Calculated properties

crystal; space group; theory; remark; alloy formation enthalpy from the C2/m parent compounds ZrWSn2S8 and ZrWSn2Se8 [meV atom⁻¹]
ZrWSn2Se3S5; P1, #1; AM05; doubtful: it includes the strain energy of another functional's geometry; -11.26